Simulation summary

At the a mean-field microkinetic model on RPBE//rev-vdW-DF2 (worse than guessing on published processes) level, thermal ALD of Rh on Rh(211) from Rh(C2H4)2(acac), then N2H4 (doses: 10 Pa for 2 s then 100 Pa for 10 s, with 5 s purges, acac: acetylacetonate) (remark: this model missed its lab check; every site acts as a step edge in the model; the model has no sink for the precursor's carbon, so any that stays limits growth; no growth of Rh; that may be false, as this functional puts deposition too far uphill) shows a net Rh deposition per ALD cycle at 200 °C of 0.013 atoms/nm², a net Rh deposition per ALD cycle at 300 °C of 0.037 atoms/nm² and a net Rh deposition per ALD cycle at 400 °C of 0.059 atoms/nm².